{"formula": "diamond cubic Si", "sg": "Fd-3m", "case": "Cl on Si's site, charge 0, spin 1/2, about C1 symmetry, nucleus: Cl with 1 Si at 2.15 Å, part of the defect, 3.02 Å from the atom with the most spin", "xc": "PBEsol on HSE06 geometries", "remark": "may be spin-contaminated", "³⁵Cl NQCC [MHz]": -26.7, "spin density integrated over the atom's Voronoi cell [electrons]": 0.038}
{"formula": "a-GaZnO (Ga:Zn = 1:5)", "case": "Ga atom (bonded to 4 O; 3.97 Å from the defect) at an O vacancy (charge 0; the missing O was bonded to 4 Zn; nearest metals Zn at 1.5 Å, Zn at 1.8 Å, Zn at 1.9 Å, Zn at 2.5 Å and Zn at 3.3 Å)", "xc": "r²SCAN", "remark": "such values missed their lab check; a learned potential made the glass", "⁷¹Ga C_Q [MHz]": -9.7, "EFG asymmetry parameter η": 0.34}
{"formula": "amorphous SrTiO3", "case": "reaction Ti-O + NH3 → Ti-NH2 + H-O of one molecule with one Ti-O bond, at one 1.78 Å bond picked as typical, with the attacked Ti bonded to 4 O, and the leaving O to 1 Ti and 3 Sr at angles of 99°, 108° and 133° to the bond, at the transition state", "xc": "r2SCAN+rVV10", "remark": "a learned potential made the glass; other bonds change too; the attacked bond doesn't fully break", "partial charge of the attacked titanium from Bader analysis [e]": 2.18, "Bader charge of the leaving oxygen [e]": -1.34, "Bader charge q of the N from the incoming molecule [e]": -1.47, "atoms-in-molecules (AIM) net charge of the transferred hydrogen [e]": 0.54}
{"formula": "2H-WSe2", "case": "pair made of a selenium-site vacancy and a tantalum atom occupying a tungsten lattice site (VSe–TaW), 2H phase, at the experimental lattice parameters, q = -1", "xc": "r²SCAN", "average partial charge from Bader analysis of 2 selenium atoms 4.1 Å away from the defect center [e]": -0.57, "average partial charge from Bader analysis of 2 tungsten atoms 4.3 Å away from the defect center [e]": 1.05}
{"formula": "supported Nb_2 cluster on bare TaC(100)", "case": "most favorable adsorption geometry found, cluster unreacted with the surface", "xc": "r2SCAN+rVV10", "remark": "this method missed its lab check", "energy gain per atom on clustering of isolated adatoms (positive if clustering is favourable) [eV]": 0.92, "detachment energy of one atom to an isolated adatom [eV]": 1.84, "excess energy per atom relative to the bulk metal [eV]": 1.51, "E_b = (E_slab + n E_atom − E_cluster/slab)/n [eV]": 5.25}
{"formula": "film of HfO2 on SiO2-covered Si(110)", "case": "interstitial H (charge +1; 1.5 Å into the amorphous SiO2 from the Si/SiO2 interface at the channel's lower face; nearest its centre are H at 0.0 Å, O at 1.0 Å and O at 2.0 Å) in a stack", "xc": "PBEsol on HSE06 geometries", "remark": "atoms' shifts narrowly missed their lab check; one small model of the interface", "defect-induced initial-state ΔE_B(Si 2p) for one atom at a distance of 2.9 Å from the defect center [eV]": 0.42, "defect-induced Si 2p XPS binding energy shift in the initial-state approximation, averaged over 2 atoms located 3.2 Å from the center of the defect [eV]": 0.41, "defect-induced initial-state O 1s binding-energy shift for one atom 3.2 Å from the defect center (lower-valued of 2 site types at that distance) [eV]": 0.25, "defect-induced chemical shift of the oxygen 1s binding energy (initial state, one atom, higher-valued of 2 environments at 3.2 Å from the defect centre) [eV]": 0.63, "defect-induced initial-state ΔE_B(O 1s) for one atom at a distance of 3.4 Å from the defect center [eV]": 0.72, "defect-induced initial-state ΔE_B(O 1s) for one atom at a distance of 3.7 Å from the defect center [eV]": 0.35}
{"formula": "Zn_5 on TiN(111):NH, with NH in all sites of the next N layer", "case": "unreacted with the surface", "xc": "GGA-PBEsol", "remark": "the same calculation in r2SCAN+rVV10 missed its lab check; an idealized termination", "E(heaped or upright) − E(flat-lying) [eV]": -1.00}
{"formula": "CH3CH2OH on Rh(111) with 1.3 hfac nm⁻² preadsorbed", "case": "1.57 nm² cell, hfac: hexafluoroacetylacetonate", "xc": "RPBE//rev-vdW-DF2", "remark": "the same calculation in rev-vdW-DF2 missed its lab check on clean surfaces", "adsorption energy ΔE_ads (exothermic negative) [eV]": -0.18}
{"formula": "amorphous InGaZnO4 with 6.9 OH/nm²", "case": "band of the symmetric N-C stretch of CH2 bonded to C and N (mixed with the C-C stretch of CH3 bonded to C; rock of CH3 bonded to C; the higher in wavenumber of 2 such; one mode per cell) at the reacting site before the step O-SiH2(NEt2)* + H2O → O-SiH2(OH)* + HNEt2 (earlier: SiH2(NEt2)2 binds at O-H and loses NEt2 as HNEt2), 1.2 nm² per periodic cell", "xc": "r2SCAN+rVV10", "remark": "not checked against measurements; one small patch, and a learned potential made the glass", "infrared band strength per cell for out-of-plane polarisation [km/mol]": 22}
{"formula": "a-InGaO (In:Ga = 2:1)", "case": "Ga atom (neighbours O at 1.81, 1.86, 1.92 and 1.97 Å; nearest metal Ga at 2.85 Å; 3.72 Å from the defect) at an O vacancy (charge +2; the missing O was bonded to 2 In and 1 Ga; nearest metals Ga at 2.0 Å, In at 2.3 Å, In at 2.5 Å, Ga at 2.7 Å and In at 3.0 Å)", "xc": "HSE06 on r2SCAN geometries", "remark": "such values missed their lab check; a learned potential made the glass", "⁷¹Ga C_Q [MHz]": -26.8, "EFG asymmetry parameter η": 0.79}
{"formula": "fifth transition state in the aqueous cleavage of the Si-N bond of Si(OSiH3)2(NH2)-NHSiH3 (a cluster model of silicon oxynitride) by F⁻ with NH4⁺", "case": "3 further explicit waters, etchant at 1 mol/L, its parts already together, associative path; at this point: H transfer", "xc": "ωB97M-V/SMD//B3LYP-D4", "bond order (Wiberg) of the Si–N linkage to the departing fragment": 0.53, "intrinsic atomic orbital partial charge on the central silicon atom [e]": 1.80, "charge of the departing N atom in the intrinsic atomic orbital basis [e]": -1.06}
{"formula": "alpha-Al2O3", "sg": "R-3c", "case": "Tc on Al's site, in its lowest form at each charge", "xc": "r²SCAN", "remark": "the supercell may bias an open shell's anisotropy; not checked against measurements", "sensitivity of the defect formation energy to biaxial tensile strain in the (001) plane, charge state +1, electron chemical potential at the VBM [meV/%]": -105, "strain derivative of the defect formation energy under uniaxial tension along [100], charge state +1, Fermi level at the VBM [meV/%]": -37}
{"formula": "the reaction SiHOC(CH3)(CHC(CH3)(O))* → acac* + SiH* on Ru(10-11)", "case": "acac: acetylacetonate", "xc": "r2SCAN+rVV10//rev-vdW-DF2", "remark": "the same calculation in rev-vdW-DF2 missed its lab check", "intrinsic activation energy of the surface step, from the adsorbed reactant [eV]": 0.50}
{"formula": "isolated slab with 6 metal-atom layers built from bulk P42/nmc Hf0.5Zr0.5O2 in the (110) orientation", "case": "indices based on a 3.6 × 3.6 × 5.2 Å unit cell, layered Hf/Zr ordering, 1 adsorbed HCl per face, 26 Å² surface cell", "xc": "r2SCAN+rVV10", "remark": "not checked against measurements; the bare film is only metastable; it may have no barrier to the lower form; sensitive to the arrangement of H; only metastable", "ionisation energy change ΔIE from the bare film (bulk band-edge reference, two-face average) [eV]": -0.40}
{"formula": "a-Sn-Zn-O (Sn:Zn = 1:1) containing an H_i defect", "case": "mean across sites", "xc": "HISS", "remark": "a learned potential made the glass; not checked against measurements; in r2SCAN it would probably ionise first at some sites", "E_a,min of a single metal-to-metal H hop, q = -1 [eV]": 1.08}
{"formula": "TiCl4(a) → TiCl3(a) + Cl(a) on Ti5Si3(0001)-Si/Ti", "xc": "rev-vdW-DF2", "remark": "this method missed its lab check; the program warned about an electronic state; it probably has a faster way to split", "intrinsic activation energy of the surface step, from the adsorbed reactant [eV]": 0.05, "E_TS relative to the gas-phase reactant [eV]": -2.70}
{"formula": "Ta(110) bearing 3.3 terrace F per nm²", "case": "etch step *TaF2 + *F → TaF3(g) (the Ta is an adatom, and takes F from the terrace), 1.23 nm² slab cell", "xc": "r2SCAN+rVV10", "change in zero-point energy from initial state to transition state [eV]": -0.01}
{"formula": "amorphous multicomponent oxide with In, Ga and Zn cations in a mole ratio of 1:4:1", "case": "O atom (neighbours Ga at 1.84 Å (which has 4 O), Ga at 1.88 Å (4 O), In at 2.15 Å (6 O)), quenched sample no. 8, free of defects, convolved with a 1 eV broadening function, energies calibrated on the observed peak of ZnO", "xc": "r2SCAN with a full core hole", "remark": "not checked against measurements; a learned potential made the glass", "oxygen K-edge photoabsorption cross section at peak 1 of 2 [Mb]": 1.06, "O K-edge XAS peak cross-section (peak 2 of 2) [Mb]": 0.93}
{"formula": "zincblende BN", "case": "manganese atom occupying a boron lattice site (MnB), charge +2, spin 1, about Td symmetry, nucleus: B with 4 N at 1.55 to 1.57 Å, 4.44 Å from the atom with the most spin, mean of 12 alike", "xc": "HSE", "remark": "in a test radical the isotropic part was over 25% off the all-electron value", "a_iso(¹¹B) [MHz]": 0.34, "¹¹B anisotropic hyperfine constant b (A∥ = a + 2b) [MHz]": 0.29}
{"formula": "non-polar o-HfO2 (Pbcn) with 3.12% of the O sites empty and no compensating dopant", "case": "sharing the in-plane lattice of the polar phase's (111) film at +2% biaxial strain, in the orientation where its own energy is lowest, Hf32O62 computational cell", "xc": "r²SCAN", "remark": "not checked against measurements", "energy relative to the polar orthorhombic Pca2_1 film [meV per formula unit]": 39.7}
{"formula": "a-InZnO (In:Zn = 1:2)", "case": "O atom (bonded to 4 Zn; 3.81 Å from the defect) at interstitial H (charge -1; as a hydroxyl; nearest metals Zn at 2.2 Å, In at 2.5 Å, Zn at 2.5 Å, Zn at 2.6 Å and Zn at 2.7 Å)", "xc": "LAK on r2SCAN geometries", "remark": "such values missed their lab check; a learned potential made the glass; it may ionize in a larger cell; metals trap two of the electrons, and in HSE06 such forms are almost never as stable as charge +1; includes a lasting rearrangement of the glass", "nuclear quadrupole coupling constant C_Q of ¹⁷O [MHz]": -1.98}
{"formula": "a-InZnO (In:Zn = 2:1)", "case": "In atom (bonded to 6 O; 3.80 Å from the defect) at an O vacancy holding one H (charge -1; as H on metal; the missing O was bonded to 2 In and 1 Zn; nearest metals In at 1.4 Å, In at 2.0 Å, Zn at 3.1 Å, Zn at 3.2 Å and In at 3.7 Å)", "xc": "r²SCAN", "remark": "such values missed their lab check, which had only other elements; a learned potential made the glass; metals trap two of the electrons, and in HSE06 such forms are almost never as stable as charge +1; includes a lasting rearrangement of the glass", "quadrupole coupling constant C_Q of ¹¹⁵In [MHz]": 210, "EFG asymmetry parameter η": 0.77}
{"formula": "SiHI2 adsorbed on Ni-terminated δ-Ni2Si(100) (axes b < a < c) precovered with 13.4 Si per nm²", "case": "1.05 nm² cell", "xc": "rev-vdW-DF2", "remark": "this method missed its lab check on clean surfaces; the surface itself rearranges", "formation energy relative to HI(g), SiH4(g) and H2(g) [eV]": -2.73}
{"formula": "wurtzite GaN", "sg": "P63mc", "case": "B on Ga's site next to O on N's site, charge +1, Cs symmetry, local vibrational mode: the 8th highest of 10, in a phonon gap", "xc": "r²SCAN", "remark": "its lab check passed, but had no case like this", "¹¹B→¹⁰B isotope shift of the harmonic frequency for the defect's B atom [cm⁻¹]": 5.4}
{"formula": "wurtzite AlN", "case": "pair made of a titanium atom occupying an aluminum lattice site and a magnesium atom occupying an aluminum lattice site (TiAl–MgAl), charge -1, spin 1/2, about Cs symmetry, nucleus: Ti with 4 N at 1.90 to 2.09 Å, part of the defect and with the most spin", "xc": "r2SCAN on HSE06 geometries", "remark": "not checked against measurements", "⁴⁷Ti quadrupolar coupling constant [MHz]": 26.5}
{"formula": "HfO2", "sg": "Pca21, no. 29", "case": "pair made of a silicon atom occupying a hafnium lattice site and a fluorine atom occupying an oxygen lattice site (SiHf–FO), charge +1, at a 3-fold site of O, C1 symmetry, atom: the defect's Si, with 4 O and 1 Hf as neighbours", "xc": "r²SCAN", "Einstein frequency along the stiffest axis (all other atoms fixed) [cm⁻¹]": 720, "second-highest vibrational wavenumber from the single-atom partial Hessian (all other atoms frozen) [cm⁻¹]": 651, "Einstein-oscillator wavenumber ν̃_E for one atom vibrating along its axis of smallest force constant in an otherwise rigid lattice [cm⁻¹]": 519}
{"formula": "short-circuited TiN(111)/ZrO2(001)/TiN(111) capacitor with a polar Pca2_1 film and Ti-terminated electrodes", "case": "8 cation planes thick, rock-salt TiN strained to fit the film, abrupt single-domain model, polarization counted from cubic fluorite, with 1/2 O removed and 1/2 N added for each outermost cation at its top interface", "xc": "RPBE on r2SCAN+rVV10 geometries", "remark": "not checked against measurements; a band edge is near the Fermi level in r2SCAN+rVV10, so carriers may spill into the film; electrons in the film probably pin an interface's barrier; such voltages were far off in lab checks, mostly with the wrong sign", "built-in bias V_bi (TE minus BE electron barrier, D = 0) [V]": 0.03}
{"formula": "α-cristobalite SiO2(101) with 4.9 single silanols per nm²", "case": "band of the wag of SiH2 bonded to two O (mixed with the Si-O stretch of OH bonded to Si; one mode per cell) at the reacting site after the step O-SiH2I* + H2O → O-SiH2(OH)* + HI (earlier: SiH2I2 binds at O-H and loses I as HI), 1.6 nm² cell", "xc": "rev-vdW-DF2", "remark": "not checked against measurements; the product may have lower forms", "infrared band strength per cell for out-of-plane polarisation [km/mol]": 3.1}
{"formula": "Ge-substituted BAs (F-43m, 1.56% Ge occupancy on the As site, 5.7×10²⁰ cm⁻³)", "case": "regularly spaced neutral dopants, constrained to the pristine r2SCAN cell, no SO coupling", "xc": "HSE06 on r2SCAN geometries", "remark": "this method missed its lab check", "hole conductivity effective mass [mₑ]": 0.339, "plasma energy E_p without background dielectric screening [eV]": 1.52}
{"formula": "CHCCCH(a) → CHCCC(a) + H(a) on RuAl(110)-Al/Ru", "xc": "harmonic transition-state theory on optB88-vdW//rev-vdW-DF2", "remark": "the same calculation in rev-vdW-DF2 missed its lab check on barriers", "log10(k_f/s⁻¹) at 200 °C": 4.7, "log10(k_f/s⁻¹) at 300 °C": 6.3, "log10(k_f/s⁻¹) at 400 °C": 7.3, "base-10 logarithm of the per-site reverse rate constant in s⁻¹ at 300 °C and unit coverages": 6.6, "reactive sticking coefficient at 300 °C (log10)": 0.0}
{"formula": "Mo3Al", "sg": "Pm-3n, no. 223", "case": "cadmium atom occupying an aluminum lattice site (CdAl)", "xc": "r²SCAN", "remark": "not checked against measurements", "heat of solution of cadmium (references: bulk Cd and bulk Al) [eV]": 2.39}
{"formula": "bare (111)-oriented aluminum surface", "case": "ordered monolayer of the phosphonic acid C11H25O4P (R-PO(OH)2 → RPO3H* + ½ H2, R = 11-hydroxyundecyl), packing density 4.15 molecules/nm², 2 per supercell", "xc": "optB88-vdW on rev-vdW-DF2 geometries", "remark": "this kind of calculation missed its lab check; such changes were mostly too negative; noisy by about 0.05 eV; a thicker slab binds a little more weakly", "work-function modification Δϕ due to the coating [eV]": -1.83}